Computed values

r²SCAN+SOC gives K$_3$InCl$_6$ (space group P2$_1$/c, No. 14) a valence spin splitting of 0.00 meV, a valence spin splitting coefficient α of 0.00 eV Å, a conduction spin splitting of 0.00 meV and a conduction spin splitting coefficient α of 0.00 eV Å.
r²SCAN+SOC gives tin(IV) sulfide (SnS$_2$) (space group R-3m, No. 166) a valence spin splitting of 0.00 meV, a valence spin splitting coefficient α of 0.00 eV Å, a conduction spin splitting of 0.00 meV and a conduction spin splitting coefficient α of 0.00 eV Å.
r²SCAN+SOC gives KTlMo$_2$O$_8$ (space group P-3m1, No. 164) a valence spin splitting of 0.00 meV, a valence spin splitting coefficient α of 0.00 eV Å, a conduction spin splitting of 0.00 meV and a conduction spin splitting coefficient α of 0.00 eV Å.
r²SCAN+SOC gives Na$_2$LiAlAs$_2$ (space group Ibam, No. 72) a valence spin splitting of 0.00 meV, a valence spin splitting coefficient α of 0.00 eV Å, a conduction spin splitting of 0.00 meV and a conduction spin splitting coefficient α of 0.00 eV Å.